Q: What does r2SCAN+rVV10 give for H2I3 (space group Fdd2)?
A: The unscreened Drude ħω_p is 5.54 eV, the smallest eigenvalue of the unscreened plasma frequency tensor is 1.48 eV, the lowest volume plasmon energy E<sub>p</sub> is 5.14 eV, the Q<sub>LSP</sub> (−ε′/ε″) at 633 nm is 11, the solar absorptance at zero transmittance is 45 % and the visible transmittance T<sub>vis</sub> at a film thickness of 10 nm is 89 %.

Q: What does r2SCAN meta-GGA give for tantalum digermanide (TaGe<sub>2</sub>) (space group P4/nmm, tetragonal)?
A: The unscreened Drude ħω_p is 4.34 eV, the smallest eigenvalue of the unscreened plasma frequency tensor is 2.54 eV, the lowest volume plasmon energy E<sub>p</sub> is 18.97 eV, the solar absorptance at zero transmittance is 53 %, the visible transmittance T<sub>vis</sub> at a film thickness of 10 nm is 31 % and the bandwidth of hyperbolic dispersion is 0.00 eV.

Q: What does r2SCAN meta-GGA give for C14 MoBe<sub>2</sub> (space group P6<sub>3</sub>/mmc, hexagonal)?
A: The unscreened Drude ħω_p is 3.81 eV, the smallest eigenvalue of the unscreened plasma frequency tensor is 3.38 eV, the lowest volume plasmon energy E<sub>p</sub> is 8.02 eV, the Q<sub>LSP</sub> (−ε′/ε″) at 633 nm is 0.06, the solar absorptance at zero transmittance is 39 % and the visible transmittance T<sub>vis</sub> at a film thickness of 10 nm is 16 %.

Task: estimate the r2SCAN meta-GGA result for Rh<sub>7</sub>Sn (space group Fm-3m, cubic).
Answer: unscreened Drude ħω_p 6.74 eV, Q<sub>LSP</sub> (−ε′/ε″) at 633 nm 1.1, solar absorptance at zero transmittance 22 %, visible transmittance T<sub>vis</sub> at a film thickness of 10 nm 17 % and absorptive part ε<sub>2</sub> of the interband dielectric function averaged from 800 to 2500 nm 61